With HSE06, we obtain for BaMgO2 (space group P3121) a magnetization M of 0.00 μB/atom.
Calculations on β-indium(II) selenide with optB86b-vdW yield a magnetization M of 0.00 μB/atom.
With r2SCAN, we obtain for K₂InSb (potassium indium antimonide) (space group Cmcm) a magnetization M of 0.00 μB/atom.
With r2SCAN, we obtain for Mn2Co21B6 (space group Fm-3m) a magnetization M of 1.25 μB/atom.